crystal & symmetry & system & method & remark & E$_{f}$ [eV] \\
\hline
PdAl6Ge2 & P31m & neutral Pd-on-Al antisite (11-fold site), 27-atom cell, from the pure elements & r2SCAN meta-GGA & doubtful: it includes the strain energy of another functional's geometry & -1.45 \\